Q: What does GGA-PBEsol give for Cd2Hg3S2Te3 (space group Imm2) (at 4.5 GPa)?
A: The volume per atom is 23 Å^3/atom.

Task: estimate the MACE-MPA-0 (machine-learned potential) result for FeCoNi4 (space group C2/m).
Answer: lowest optical phonon frequency at Γ (imaginary shown as negative) 162.2 cm⁻¹

Task: estimate the HSE06 result for tetragonal CoPt4Fe3 (space group I4/mmm) (remark: not the ground state; doubtful: the cells may be in different spin or electronic states, so their differences needn't come from the stated change).
Answer: volume per atom 14 Å^3/atom

Q: What does r²SCAN give for tetragonal CdPbSeTe (space group P4/nmm) (under 4 GPa)?
A: The real part of the complex refractive index at 193 nm is 1.360 and the optical extinction coefficient at a wavelength of 193 nm is 1.764.

Task: estimate the optB88-vdW result for tetragonal NbAu (space group P4/mmm) (biaxial ε∥ = -1%, (001) plane) (remark: doubtful).
Answer: strain energy per atom 1.235 meV atom⁻¹

Task: estimate the LDA result for hexagonal MoReSe2Te2 (space group P-6m2).
Answer: calculated electronic band gap 0.0 eV

Q: What does WC give for tetragonal Ir3CuAl4 (space group I4/mmm) (I4/mmm atomic arrangement with 42% mixed pairs)?
A: The average DOS within approximately ±0.4 eV of the Fermi level is 0.282 states/eV per atom.

Q: What does optPBE-vdW give for orthorhombic Au2In (space group Pnma)?
A: The average DOS within approximately ±0.4 eV of the Fermi level is 0.288 states/eV per atom.

Task: estimate the HSEsol result for monoclinic LuIn4 (space group P21/m).
Answer: calculated electronic band gap 0.0 eV

Q: What does HSE03 give for La2TbAg (space group P4/mmm)?
A: The average DOS within approximately ±0.2 eV of the Fermi level is 0.984 states/eV per atom, the spin polarization near EF is -17.81 % and the highest spin magnetic moment among all atomic sites is 6.601 Bohr magnetons.

Task: estimate the vdW-DF2 result for SnZn2SeS2 (space group C2/m) (on the lattice of SnNi2SeS2).
Answer: average DOS within approximately ±0.4 eV of the Fermi level 0.162 states/eV per atom

Task: estimate the HSE06 result for PdAuAg2 (space group P-3m1) (remark: doubtful: it includes the strain energy of another functional's geometry).
Answer: formation energy 0.2 eV per atom

Q: What does HSE06+D3(BJ) give for C6H8N2O2 (space group P21/c) (remark: doubtful: it includes the strain energy of another functional's geometry)?
A: The formation energy is -0.1 eV per atom.

Q: What does HSE06 give for tetragonal Mg7MnO8 (space group P4/mmm) (+0.5% uniaxial strain parallel to [110])?
A: The magnetization M is 0.3 μB/atom.

Q: What does PET-OMAD-S (machine-learned potential) give for tetragonal Nb3MoRu2 (space group P4/mmm)?
A: The volume per atom is 16 Å^3/atom.

Q: What does r2SCAN+D3(BJ) give for TiRe2S4Se2 (space group P3m1) (at 2 GPa)?
A: The volume per atom is 19 Å^3/atom.

Q: What does GGA-PBEsol give for orthorhombic Nb4Al (space group Fmmm) (+1.5% uniaxial strain parallel to [001])?
A: The average DOS within approximately ±0.2 eV of the Fermi level is 0.967 states/eV per atom, the strain energy per atom is 2.100 meV atom⁻¹ and the applied uniaxial stress (σ > 0 for tension) is 2.642 GPa.

Task: estimate the r²SCAN result for orthorhombic SrIn2O4 (space group Ama2) (biaxial ε∥ = -0.75%, (001) plane).
Answer: maximum distance from In to its first-shell neighbors 2.076 angstrom and relative change in the (001) interplanar spacing 0.392 %

Q: What does HSE06 give for a sheet of GeSbGaTe4?
A: The calculated electronic band gap is 0.2 eV.

Task: estimate the EAM (force field) result for tetragonal AgCu8 (space group I4/mmm).
Answer: bulk modulus B 117 GPa

Task: estimate the PBEsol+SOC result for monoclinic Sr2IrAl2 (space group C2/m) (keeping the Sr2IrGa2 lattice).
Answer: average DOS within approximately ±0.2 eV of the Fermi level 0.656 states/eV per atom

Task: estimate the GGA-PBEsol result for rhombohedral CuCr2IO6 (space group R3).
Answer: formation energy -1.1 eV per atom

Task: estimate the GGA-PBEsol result for tetragonal LaSrO2Br (space group I4mm).
Answer: calculated direct gap Eg,dir 3.238 eV

Task: estimate the HSE06 result for trigonal RhSn4 (space group P3121) (biaxial ε∥ = +1%, (11-20) plane).
Answer: average DOS within approximately ±0.4 eV of the Fermi level 0.251 states/eV per atom, strain energy per atom 2.120 meV atom⁻¹ and average of the two in-plane principal stresses (tension taken as positive) 1.464 GPa

Task: estimate the SevenNet-0 (machine-learned potential) result for ZrNb2Al4 (space group I4/mmm).
Answer: Voigt–Reuss–Hill shear modulus 23.77 GPa, isotropic Young's modulus in the Voigt–Reuss–Hill (VRH) scheme 67.04 GPa, elastic stiffness c11 186.5 GPa, elastic stiffness c12 112.4 GPa, elastic stiffness c13 95.02 GPa and elastic stiffness c33 151.1 GPa

Q: What does PET-MAD-S 1.6 (machine-learned potential) give for monoclinic Sc5GaN6 (space group C2/m) (biaxial ε∥ = +2%, (001) plane)?
A: The strain energy per atom is 12.46 meV atom⁻¹ and the average of the two in-plane principal stresses (tension taken as positive) is 8.746 GPa.

Task: estimate the HSE06+BSE result for hexagonal delafossite ScCuO2 (shear strain of +1.2% between the [1-100] and [11-20] directions).
Answer: refractive index at λ = 589 nm from the Bethe–Salpeter equation 2.505

Task: estimate the GAM result for tetragonal IrRu8 (space group I4/mmm).
Answer: average DOS within approximately ±0.2 eV of the Fermi level 1.137 states/eV per atom

Q: What does rev-vdW-DF2 give for rhombohedral GeSi6C3 (space group R3m) (under 1.5 GPa)?
A: The average DOS within approximately ±0.2 eV of the Fermi level is 0.286 states/eV per atom.

Q: What does r²SCAN give for K2TeCl4Br2 (space group I4/mmm)?
A: The harmonic mean of the directional hole effective masses is 1.323 m0.

Q: What does rVV10 give for tetragonal V5Se2 (space group I4/mmm) (keeping the Nb5Se2 lattice)?
A: The average DOS within approximately ±0.2 eV of the Fermi level is 1.269 states/eV per atom.

Task: estimate the HSE06 result for tetragonal V3Ag2 (space group I4/mmm) (keeping the Ti3Ag2 lattice).
Answer: elastic stiffness c33 64.36 GPa, elastic stiffness c44 28.26 GPa, νH 0.246, vL (polycrystal) 3.568 km/s, isotropic aggregate VS 2.071 km/s and Debye temperature from elastic constants 265.9 K